Computed values

Na2CdGe2Se6 (Cc)
functional: HSE06+D3
calculated Eg (direct): 2.48 eV
calculated Eg (with SOC): 2.39 eV
mass density: 4.52 g cm⁻³
formation energy with respect to competing phases: 7 meV per atom